Computed values

formula	case	method	remark	result
amorphous Ga-Zn oxide (Ga:Zn = 1:5)	Zn atom (neighbours O at 1.91, 2.01, 2.03 and 2.06 Å; nearest metal Zn at 2.74 Å; 5.19 Å from the defect) at an O vacancy (charge +1; the missing O was bonded to 4 Zn; nearest metals Zn at 1.6 Å, Zn at 2.1 Å, Zn at 2.7 Å, Zn at 2.7 Å and Ga at 3.2 Å)	HSE06 on r2SCAN geometries	a learned potential made the glass; this form is never the stable one in HSE06	s-orbital spin population in the atom's PAW sphere 0.002 electrons; l = 1 projected spin population in the atom's PAW augmentation sphere 0.001 electrons; d-projected spin population within the atomic PAW sphere 0.001 electrons
amorphous Ga-Zn oxide (Ga:Zn = 1:2)	O atom (neighbours Zn at 1.89 Å (which has 3 O), Zn at 2.01 Å (4 O), Zn at 2.07 Å (4 O), Ga at 2.08 Å (4 O); 2.62 Å from the defect) at an O vacancy (charge +1; the missing O was bonded to 1 Ga and 3 Zn; nearest metals Ga at 1.9 Å, Zn at 2.2 Å, Zn at 2.3 Å, Zn at 2.5 Å and Zn at 3.5 Å)	r2SCAN meta-GGA	a learned potential made the glass; it may ionize in a larger cell; this form is never the stable one in HSE06	s-orbital spin population in the atom's PAW sphere 0.012 electrons; l = 1 projected spin population in the atom's PAW augmentation sphere 0.043 electrons
amorphous In-Ga-Zn oxide (In:Ga:Zn = 1:3:6)	O atom (neighbours Zn at 1.93 Å (which has 3 O), Zn at 1.97 Å (4 O), Zn at 2.02 Å (4 O), Zn at 2.16 Å (4 O); 5.0 Å from the defect) at an O vacancy holding one H (charge 0; as H on metal; the missing O was bonded to 1 Ga and 3 Zn; nearest metals Ga at 1.8 Å, Zn at 2.0 Å, Zn at 2.0 Å, Zn at 2.6 Å and In at 3.3 Å)	r2SCAN meta-GGA	a learned potential made the glass; this form is never the stable one in HSE06	s-orbital spin population in the atom's PAW sphere 0.007 electrons; l = 1 projected spin population in the atom's PAW augmentation sphere 0.062 electrons
amorphous indium gallium zinc oxide with an atomic ratio of In:Ga:Zn = 3:1:2	In atom (neighbours O at 2.05, 2.10, 2.10, 2.20 and 2.20 Å; nearest metal Zn at 2.98 Å; 5.02 Å from the defect) at an O vacancy (charge +1; the missing O was bonded to 3 In and 1 Ga; nearest metals In at 2.0 Å, In at 2.2 Å, In at 2.3 Å, Ga at 2.9 Å and Zn at 3.2 Å)	HSE06 on r2SCAN geometries	a learned potential made the glass; this form is never the stable one in HSE06	s-orbital spin population in the atom's PAW sphere 0.001 electrons; l = 1 projected spin population in the atom's PAW augmentation sphere 0.001 electrons; d-projected spin population within the atomic PAW sphere 0.000 electrons
amorphous indium gallium zinc oxide with an atomic ratio of In:Ga:Zn = 1:2:1	Zn atom (neighbours O at 1.87, 1.91 and 2.01 Å; nearest metal Ga at 3.11 Å; 2.41 Å from the defect) at an O vacancy (charge +1; the missing O was bonded to 1 In, 2 Ga and 1 Zn; nearest metals Ga at 1.8 Å, In at 2.4 Å, Ga at 2.4 Å, Zn at 2.4 Å and Ga at 3.5 Å)	r2SCAN meta-GGA	a learned potential made the glass; this form is never the stable one in HSE06	s-orbital spin population in the atom's PAW sphere 0.003 electrons; l = 1 projected spin population in the atom's PAW augmentation sphere 0.006 electrons; d-projected spin population within the atomic PAW sphere 0.006 electrons
amorphous-phase InGaZnO4	Zn atom (neighbours O at 1.88, 1.94 and 1.97 Å; nearest metal Zn at 2.95 Å; 2.09 Å from the defect) at an O vacancy (charge +1; the missing O was bonded to 1 In, 1 Ga and 1 Zn; nearest metals In at 1.9 Å, Zn at 2.1 Å, Ga at 2.3 Å, In at 3.0 Å and In at 3.4 Å)	HSE06 on r2SCAN geometries	a learned potential made the glass; it may ionize in a larger cell; this form is never the stable one in HSE06	s-orbital spin population in the atom's PAW sphere 0.023 electrons; l = 1 projected spin population in the atom's PAW augmentation sphere 0.025 electrons; d-projected spin population within the atomic PAW sphere 0.009 electrons
amorphous indium gallium zinc oxide with an atomic ratio of In:Ga:Zn = 1:1:2	O atom (neighbours Ga at 1.87 Å (which has 4 O), Zn at 1.99 Å (4 O), In at 2.09 Å (4 O), Zn at 2.28 Å (5 O); 3.78 Å from the defect) at an O vacancy holding one H (charge 0; as H on metal; the missing O was bonded to 2 In and 2 Zn; nearest metals In at 1.9 Å, Zn at 2.0 Å, Zn at 2.2 Å, In at 2.7 Å and Zn at 3.5 Å)	LAK on r2SCAN geometries	a learned potential made the glass; this form is never the stable one in HSE06	s-orbital spin population in the atom's PAW sphere 0.004 electrons; l = 1 projected spin population in the atom's PAW augmentation sphere 0.048 electrons
amorphous-phase Ga2O3	H atom (nearest O at 1.005 and 2.96 Å; its O has Ga at 1.89 Å (which has 4 O), Ga at 2.05 Å (5 O)) at interstitial H (charge 0; as a hydroxyl; nearest metals Ga at 2.1 Å, Ga at 2.4 Å, Ga at 2.6 Å, Ga at 2.9 Å and Ga at 3.4 Å)	r2SCAN meta-GGA	a learned potential made the glass; this form is never the stable one in HSE06	s-orbital spin population in the atom's PAW sphere 0.000 electrons